The V_Mo^0 defect in Mo6Fe7 (R-3m, #166) (6c site (0, 0, 0.45), under Mo-rich conditions) was studied in r²SCAN, where its defect formation energy without geometry optimisation equals 2.61 eV and its Δμ_tot equals 2.2 μ_B.
Within r²SCAN, the V_Au^0 defect in Ca2AuN (Cmcm, #63) (Au-rich conditions) is found to have a defect formation energy without geometry optimisation of 0.90 eV and a Δμ_tot of 0.0 μ_B.
A neutral F vacancy in cubic SrF2 (Fm-3m) (F-rich) was studied in r²SCAN, where its defect formation energy without geometry optimisation equals 6.95 eV and its Δμ_tot equals 1 μ_B.
Within r²SCAN, the V_As^0 defect in Sr3Cu2Cd2As4 (P-3m1, #164) (under As-rich growth conditions, lattice site 2d (1/3, 2/3, 0.38)) is found to have a defect formation energy without geometry optimisation of 3.09 eV.
The V_Sr^0 defect in Sr3As4 (Fdd2, #43) (under Sr-rich growth conditions, 8a site at x = 0, y = 0, z = 0) was studied in r2SCAN+rVV10, where its defect formation energy without geometry optimisation equals 4.98 eV.
The V_W^0 defect in YWB4 (Pbam, #55) (W-rich conditions) was studied in r²SCAN, where its defect formation energy without geometry optimisation equals 3.88 eV and its Δμ_tot equals 0.0 μ_B.
The V_Mg^0 defect in CsCl-type YMg (Mg-rich conditions) was studied in r²SCAN, where its defect formation energy without geometry optimisation equals 1.67 eV.
The V_O^0 defect in Sr3GeO5 (I4cm, #108) (8c site (0.14, 0.64, 0.89), under O-rich conditions) was studied in r²SCAN, where its defect formation energy without geometry optimisation equals 4.88 eV and its Δμ_tot equals 0.0 μ_B.
Within r²SCAN, a neutral Y vacancy in Y3RhIn5 (P-62m) (Y-rich) is found to have a defect formation energy without geometry optimisation of 3.69 eV and a Δμ_tot of 0.0 μ_B.
The V_O^0 defect in rhombohedral perovskite LaGaO3 (O-rich conditions) was studied in r²SCAN, where its defect formation energy without geometry optimisation equals 5.80 eV and its Δμ_tot equals 0.0 μ_B.
Within r2SCAN+rVV10, the V_K^0 defect in RbKS (Pnma, #62) (K-rich conditions) is found to have a defect formation energy without geometry optimisation of 3.31 eV.
The V_O^0 defect in monoclinic wolframite-type CuWO4 (Wyckoff position 4g (0.25, 0.11, 0.87), O-rich limit) was studied in r²SCAN, where its defect formation energy without geometry optimisation equals 4.72 eV.
A neutral Fe vacancy in Fe7Ni (Im-3m) (site 6b at 0 0.5 0.5, Fe-rich) was studied in r²SCAN, where its defect formation energy without geometry optimisation equals 2.34 eV and its Δμ_tot equals -1.6 μ_B.
Within r²SCAN, the V_Ba^0 defect in BaPtZnSn2 (P4/nmm, #129) (Ba-rich conditions) is found to have a defect formation energy without geometry optimisation of 3.93 eV and a Δμ_tot of 0.0 μ_B.
A neutral Cd vacancy in Cd7ZnTe8 (F-43m) (site 4a at 0 0 0, Cd-rich) was studied in r2SCAN+rVV10, where its defect formation energy without geometry optimisation equals 3.20 eV and its Δμ_tot equals 0.0 μ_B.
The V_Br^0 defect in olivine-type Li2ZnBr4 (4c site (0.41, 0.25, 0.72), under Br-rich conditions) was studied in r²SCAN, where its defect formation energy without geometry optimisation equals 3.70 eV and its Δμ_tot equals 1 μ_B.
The V_H^0 defect in C10H14Cl4CoN4 (C2/c, #15) (Wyckoff position 8f (0.23, 0.41, 0.9), in the H-rich limit) was studied in r2SCAN+rVV10, where its defect formation energy without geometry optimisation equals 2.46 eV.
A neutral Ge vacancy in Ni4GeSi3 (P21/m) (Ge-rich) was studied in r²SCAN, where its defect formation energy without geometry optimisation equals 1.67 eV and its Δμ_tot equals 0.0 μ_B.
The V_Rh^0 defect in TiRhSi (Pnma, #62) (Rh-rich conditions) was studied in r²SCAN, where its defect formation energy without geometry optimisation equals 3.35 eV and its Δμ_tot equals 0.0 μ_B.
Within r²SCAN, a neutral Si vacancy in Si3C (P-4m2) (site 1a at 0 0 0, Si-rich) is found to have a defect formation energy without geometry optimisation of 2.03 eV.
The V_Cr^0 defect in UCrB4 (Pbam, #55) (Cr-rich conditions) was studied in r²SCAN, where its defect formation energy without geometry optimisation equals 2.64 eV and its Δμ_tot equals 2.5 μ_B.
The V_Si^0 defect in 1H-CaAlSi (Si-rich conditions) was studied in r²SCAN, where its defect formation energy without geometry optimisation equals 2.17 eV.
Within r2SCAN+rVV10, a neutral Cd vacancy in wurtzite CdSe (P63mc) (Cd-rich) is found to have a defect formation energy without geometry optimisation of 4.13 eV and a Δμ_tot of 0.0 μ_B.
Within r²SCAN, the V_Be^0 defect in Be2PN3 (Cmc21, #36) (Be-rich conditions) is found to have a defect formation energy without geometry optimisation of 7.68 eV and a Δμ_tot of 2 μ_B.